DFT results

According to HSE06+D3(BJ), neutral interstitial sulfur in HfTaSSe3 (P3m1) (24-atom simulation cell, with respect to the elemental phases) (remark: doubtful: it includes the strain energy of another functional's geometry) has a formation energy of 0.06 eV.
According to WC, a (0001)-oriented slab of calcium (ca. 13 Å thick) has a computed band gap of 0.00 eV.
At the r2SCAN+rVV10 level, the PdNiSb(110) surface (F-43m) (film thickness 8.3 Å) shows a work function of 4.87 eV.
According to r2SCAN+D3(BJ)-ATM, a neutral mercury monovacancy in TiHg2Cd (P4/mmm) (32-atom simulation cell, with respect to the elemental phases) (remark: doubtful: it includes the strain energy of another functional's geometry) has a formation energy of 1.08 eV.